r2SCAN run on TiPd2Pt9 (space group P4/mmm) finished: interband imaginary permittivity ε″ at 3 eV = 15, interband imaginary permittivity ε″ at 5 eV = 5.1
r2SCAN run on Rh2Ti2Zn3 (space group C2/m) finished: interband imaginary permittivity ε″ at 3 eV = 15, interband imaginary permittivity ε″ at 5 eV = 12
r2SCAN run on La2NiGa3 (space group Cm) finished: interband imaginary permittivity ε″ at 0.5 eV = 38, interband imaginary permittivity ε″ at 0.75 eV = 34, interband imaginary permittivity ε″ at 1 eV = 32, interband imaginary permittivity ε″ at 1.25 eV = 32, interband imaginary permittivity ε″ at 1.5 eV = 26, interband imaginary permittivity ε″ at 2 eV = 23
r2SCAN run on Sc3Ru3Ge2As (space group P-62m) finished: interband imaginary permittivity ε″ at 0.5 eV = 7.8, interband imaginary permittivity ε″ at 0.75 eV = 7.3, interband imaginary permittivity ε″ at 1 eV = 14, interband imaginary permittivity ε″ at 1.25 eV = 18, interband imaginary permittivity ε″ at 1.5 eV = 20, interband imaginary permittivity ε″ at 2 eV = 19
r2SCAN run on Ag4La2MgSn3 (space group P-4m2) finished: interband imaginary permittivity ε″ at 0.5 eV = 53, interband imaginary permittivity ε″ at 0.75 eV = 41, interband imaginary permittivity ε″ at 1 eV = 25, interband imaginary permittivity ε″ at 1.25 eV = 19, interband imaginary permittivity ε″ at 1.5 eV = 18, interband imaginary permittivity ε″ at 2 eV = 18
r2SCAN run on CaZn11Si (space group C2/m) finished: interband imaginary permittivity ε″ at 0.5 eV = 98, interband imaginary permittivity ε″ at 0.75 eV = 85, interband imaginary permittivity ε″ at 1 eV = 78, interband imaginary permittivity ε″ at 1.25 eV = 64, interband imaginary permittivity ε″ at 1.5 eV = 51, interband imaginary permittivity ε″ at 2 eV = 37
r2SCAN run on AgPd3 (space group I4/mmm) finished: interband imaginary permittivity ε″ at 3 eV = 10, interband imaginary permittivity ε″ at 5 eV = 5.1
r2SCAN+rVV10 run on BaLa3S4 (space group P6_3/mmc) finished: interband imaginary permittivity ε″ at 3 eV = 1.9, interband imaginary permittivity ε″ at 5 eV = 4.3
r2SCAN run on Cd3Zr5 (space group P4/mmm) finished: interband imaginary permittivity ε″ at 3 eV = 15, interband imaginary permittivity ε″ at 5 eV = 6.5
r2SCAN run on Ge4InLa2Rh3 (space group P-4m2) finished: interband imaginary permittivity ε″ at 3 eV = 11, interband imaginary permittivity ε″ at 5 eV = 8.9
r2SCAN run on IrPtVW (space group Pmmm) finished: interband imaginary permittivity ε″ at 0.5 eV = 36, interband imaginary permittivity ε″ at 0.75 eV = 29, interband imaginary permittivity ε″ at 1 eV = 26, interband imaginary permittivity ε″ at 1.25 eV = 30, interband imaginary permittivity ε″ at 1.5 eV = 31, interband imaginary permittivity ε″ at 2 eV = 37
r2SCAN run on Zr2TiNb (space group Fm-3m) finished: interband imaginary permittivity ε″ at 3 eV = 15, interband imaginary permittivity ε″ at 5 eV = 13
r2SCAN run on PdSn2SrZn (space group P4/nmm) finished: interband imaginary permittivity ε″ at 0.5 eV = 53, interband imaginary permittivity ε″ at 0.75 eV = 38, interband imaginary permittivity ε″ at 1 eV = 30, interband imaginary permittivity ε″ at 1.25 eV = 20, interband imaginary permittivity ε″ at 1.5 eV = 17, interband imaginary permittivity ε″ at 2 eV = 11
r2SCAN run on Au6Mg5Pt (space group Immm) finished: interband imaginary permittivity ε″ at 3 eV = 6.4, interband imaginary permittivity ε″ at 5 eV = 4.0
r2SCAN run on InLaMg2 (space group F-43m) finished: interband imaginary permittivity ε″ at 0.5 eV = 70, interband imaginary permittivity ε″ at 0.75 eV = 79, interband imaginary permittivity ε″ at 1 eV = 31, interband imaginary permittivity ε″ at 1.25 eV = 15, interband imaginary permittivity ε″ at 1.5 eV = 12, interband imaginary permittivity ε″ at 2 eV = 30
r2SCAN run on FeMnTiW (space group F-43m) finished: interband imaginary permittivity ε″ at 0.5 eV = 71, interband imaginary permittivity ε″ at 0.75 eV = 50, interband imaginary permittivity ε″ at 1 eV = 29, interband imaginary permittivity ε″ at 1.25 eV = 30, interband imaginary permittivity ε″ at 1.5 eV = 33, interband imaginary permittivity ε″ at 2 eV = 42